{"compound": "gas-phase dissociation Ir(Me-amd)(cod) → Ir(cod) + Me-amd", "system": "Me-amd: N,N'-dimethylacetamidinato, cod: 1,5-cyclooctadiene", "method": "B2GP-PLYP-D3(BJ)//ωB97X-D3(BJ)", "remark": "not checked against measurements", "dissociation energy at 0 K [eV]": 5.09}
{"compound": "the gas-phase dissociation SiOF → SiF + O", "method": "B2GP-PLYP-D3(BJ)//ωB97X-D3(BJ)", "remark": "not checked against measurements", "dissociation energy at 0 K [eV]": 5.65}
{"compound": "the gas-phase dissociation Mo(CO)5(CNMe) → Mo(CO)5 + CNMe", "system": "CNMe: methyl isocyanide", "method": "r²SCAN-D4//ωB97X-D3(BJ)", "remark": "not checked against measurements", "dissociation energy at 0 K [eV]": 1.92}
{"compound": "gas-phase dissociation SiHMeCl2 → SiHMeCl + Cl", "method": "ωB97M-V//ωB97X-D3(BJ)", "remark": "not checked against measurements", "dissociation energy at 0 K [eV]": 4.92}
{"compound": "the gas-phase dissociation NiBr → Ni + Br", "method": "B2GP-PLYP-D3(BJ)//ωB97X-D3(BJ)", "remark": "not checked against measurements; includes a large, rough spin-orbit shift", "dissociation energy at 0 K [eV]": 3.38}
{"compound": "the gas-phase dissociation FeCl(CO)2 → FeCl(CO) + CO", "method": "PBE0-D3(BJ)//ωB97X-D3(BJ)", "remark": "not checked against measurements; a ground state's spin is unsure", "dissociation energy at 0 K [eV]": 0.85}
{"compound": "the gas-phase dissociation MoCl5(NMe3) → MoCl5 + NMe3", "method": "r²SCAN-D4//ωB97X-D3(BJ)", "remark": "not checked against measurements", "dissociation energy at 0 K [eV]": 0.84}
{"compound": "Ta(OH)₃(g) dissociating to Ta(OH)₂(g) and OH(g)", "method": "r²SCAN-D4//ωB97X-D3(BJ)", "remark": "not checked against measurements; a ground state's spin is unsure", "dissociation energy at 0 K [eV]": 5.14}
{"compound": "the gas-phase dissociation TiOCl → TiCl + O", "method": "PBE0-D3(BJ)//ωB97X-D3(BJ)", "remark": "not checked against measurements", "dissociation energy at 0 K [eV]": 6.74}
{"compound": "gas-phase bond fission of AlOI yielding AlO + I", "method": "PBE0-D3(BJ)//ωB97X-D3(BJ)", "remark": "not checked against measurements", "dissociation energy at 0 K [eV]": 2.93}
{"compound": "gas-phase dissociation SnEtCl2 → SnCl2 + C2H5", "method": "CCSD(T)//ωB97X-D3(BJ)", "remark": "not checked against measurements", "dissociation energy at 0 K [eV]": 0.85}
{"compound": "gas-phase dissociation Ni(OH)(Me-amd) → Ni(OH) + Me-amd", "system": "Me-amd: N,N'-dimethylacetamidinato", "method": "ωB97M-V//ωB97X-D3(BJ)", "remark": "not checked against measurements", "dissociation energy at 0 K [eV]": 3.63}
{"compound": "AlH₃(OH₂)(g) dissociating to AlH₃(g) and H₂O(g)", "method": "PBE0-D3(BJ)//ωB97X-D3(BJ)", "remark": "not checked against measurements", "dissociation energy at 0 K [eV]": 0.76}
{"compound": "gas-phase dissociation AlMe3(PMe3) → AlMe3 + PMe3", "method": "B2GP-PLYP-D3(BJ)//ωB97X-D3(BJ)", "remark": "not checked against measurements", "dissociation energy at 0 K [eV]": 0.96}
{"compound": "gas-phase dissociation In(NMe2)3 → In(NMe2)2 + NMe2", "method": "r²SCAN-D4//ωB97X-D3(BJ)", "remark": "not checked against measurements", "dissociation energy at 0 K [eV]": 1.89}
{"compound": "the gas-phase dissociation CF3OH → CF3 + OH", "system": "parent molecule: trifluoromethanol", "method": "CCSD(T)//ωB97X-D3(BJ)", "remark": "not checked against measurements", "dissociation energy at 0 K [eV]": 4.88}
{"compound": "gas-phase dissociation Hf(NMe2)3(NEtMe) → Hf(NMe2)3 + NEtMe", "method": "B2GP-PLYP-D3(BJ)//ωB97X-D3(BJ)", "remark": "not checked against measurements", "dissociation energy at 0 K [eV]": 4.21}
{"compound": "the gas-phase dissociation ReF → Re + F", "method": "r²SCAN-D4//ωB97X-D3(BJ)", "remark": "not checked against measurements; includes a large, rough spin-orbit shift; a ground state's spin is unsure", "dissociation energy at 0 K [eV]": 4.74}
{"compound": "the gas-phase dissociation NClBr → NBr + Cl", "method": "PBE0-D3(BJ)//ωB97X-D3(BJ)", "remark": "not checked against measurements", "dissociation energy at 0 K [eV]": 2.13}
{"compound": "Si(GeH₃)Cl₃(g) dissociating to SiCl₃(g) and GeH₃(g)", "method": "ωB97M-V//ωB97X-D3(BJ)", "remark": "not checked against measurements", "dissociation energy at 0 K [eV]": 3.17}
{"compound": "the gas-phase dissociation Ni(CO)3(N2) → Ni(CO)3 + N2", "method": "ωB97M-V//ωB97X-D3(BJ)", "remark": "not checked against measurements", "dissociation energy at 0 K [eV]": 0.18}
{"compound": "gas-phase dissociation InCl2(SMe) → InCl(SMe) + Cl", "method": "B2GP-PLYP-D3(BJ)//ωB97X-D3(BJ)", "remark": "not checked against measurements", "dissociation energy at 0 K [eV]": 3.71}
{"compound": "gas-phase bond fission of SiF₃(OAc) yielding SiF₂(OAc) + F", "method": "B2GP-PLYP-D3(BJ)//ωB97X-D3(BJ)", "remark": "not checked against measurements", "dissociation energy at 0 K [eV]": 6.93}
{"compound": "gas-phase bond fission of OsO₃F yielding OsO₃ + F", "method": "r²SCAN-D4//ωB97X-D3(BJ)", "remark": "not checked against measurements", "dissociation energy at 0 K [eV]": 3.10}